Simulation summary

Within hybrid DFT (HSE06), AlAs2Ga2P in P3m1 (remark: without LO-TO splitting) is found to have a highest zone-center phonon frequency of 417 cm⁻¹. As2CaLaZn2 in P-3m1 was studied in DFT (PBEsol) (remark: without LO-TO splitting), where its highest zone-center phonon frequency equals 228 cm⁻¹. Al2Tl2SSe3 in P3m1 (-2% biaxial strain in the (0001) plane) was studied in PET-OMat-S (machine-learned potential) (remark: without LO-TO splitting), where its highest zone-center phonon frequency equals 385 cm⁻¹. ordered AlP0.75As0.25 in P3m1 was studied in PBEsol+D3(BJ) (remark: without LO-TO splitting), where its highest zone-center phonon frequency equals 463 cm⁻¹. Y3PdAg2 in P4/mmm (at 0.5 GPa) was studied in hybrid DFT (HSE06) (remark: without LO-TO splitting), where its highest zone-center phonon frequency equals 157 cm⁻¹. Within hybrid DFT (HSE06), BNi2 in I4/mcm (at p = 4.5 GPa) (remark: without LO-TO splitting) is found to have a highest zone-center phonon frequency of 476 cm⁻¹. Within DFT (r2SCAN), antiperovskite Ba3OSn in Pm-3m (remark: without LO-TO splitting) is found to have a highest zone-center phonon frequency of 169 cm⁻¹. AuC2Hf4P in P-6m2 was studied in DFT (PBEsol) (remark: without LO-TO splitting), where its highest zone-center phonon frequency equals 540 cm⁻¹. CN3Nb2Ta2 in Amm2 was studied in DFT (PBEsol) (remark: without LO-TO splitting), where its highest zone-center phonon frequency equals 660 cm⁻¹. Mg2CdZn3O6 in P3m1 was studied in DFT (r2SCAN) (remark: without LO-TO splitting), where its highest zone-center phonon frequency equals 632 cm⁻¹. Within DFT (LDA), B2 CoGa in Pm-3m (remark: without LO-TO splitting) is found to have a highest zone-center phonon frequency of 251 cm⁻¹. Al2PtRu2Ti in Cmmm was studied in DFT (PBEsol) (remark: without LO-TO splitting), where its highest zone-center phonon frequency equals 350 cm⁻¹. FeLa2O6Zn in R-3 was studied in DFT (r2SCAN) (remark: doubtful; without LO-TO splitting), where its highest zone-center phonon frequency equals 643 cm⁻¹. In7Sb2 in P-31m was studied in vdW-DF-C09 (remark: without LO-TO splitting), where its highest zone-center phonon frequency equals 93 cm⁻¹. CoRuTa in P63/mmc (-1.5% axial strain in the [0001] direction) was studied in hybrid DFT (HSE06) (remark: without LO-TO splitting), where its highest zone-center phonon frequency equals 301 cm⁻¹. Within DFT (r2SCAN), In4Ga2As3Sb3 in P3m1 (remark: without LO-TO splitting) is found to have a highest zone-center phonon frequency of 246 cm⁻¹. Pd4InGaAl4 in C2/m (at 9 GPa) was studied in DFT (r2SCAN) (remark: without LO-TO splitting), where its highest zone-center phonon frequency equals 370 cm⁻¹. Within DFT (r2SCAN), D022 Pd3V (applied [100]–[001] shear of +1.5%) (remark: without LO-TO splitting) is found to have a highest zone-center phonon frequency of 214 cm⁻¹. Within WC, AlAu4Sc in F-43m (remark: without LO-TO splitting) is found to have a highest zone-center phonon frequency of 267 cm⁻¹. antiperovskite AlCLa3 was studied in DFT (PBEsol) (remark: without LO-TO splitting), where its highest zone-center phonon frequency equals 142 cm⁻¹. Within r²SCAN+D3(BJ), Ga2In2Se3Te in Cm (ε_biax = +2% in the (100) plane, all other strains zero) (remark: without LO-TO splitting) is found to have a highest zone-center phonon frequency of 276 cm⁻¹. Within PET-OMAD-S (machine-learned potential), ordered Sc0.5Al0.5N in R-3m (at p = 5 GPa) (remark: without LO-TO splitting) is found to have a highest zone-center phonon frequency of 682 cm⁻¹. AuGa2InLa in Imm2 was studied in DFT (PBEsol) (remark: without LO-TO splitting), where its highest zone-center phonon frequency equals 226 cm⁻¹. Within DFT (r2SCAN), AlReSn in I4mm (remark: without LO-TO splitting) is found to have a highest zone-center phonon frequency of 363 cm⁻¹.